Computed values

r2SCAN+rVV10 run on BCl₃ on AlN(0001) carrying F at a 3:4 ratio to the top Al atoms, molecular adsorbate, areal density 1.00 nm⁻² (remark: the slab has an unscreened polarization field; a bond of the surface opens) finished: net Bader charge of the adsorbate = 0.06 e, vacuum energy level shift on adsorption = 0.73 eV